Task: estimate the PET-MAD-S 1.6 (machine-learned potential) result for 15R-SZn.
Answer: energy relative to the P63mc (form 1) phase -0.94 meV per atom

Q: What does PET-OMat-S (machine-learned potential) give for 3C-CSi (F-43m)?
A: The energy relative to the P63mc (form 1) phase is -5.62 meV per atom.

Q: What does GGA-PBEsol give for hexagonal TeZn (P6₃mc) (started as wurtzite)?
A: The energy relative to the P63mc (form 1) phase is 3.72 meV per atom.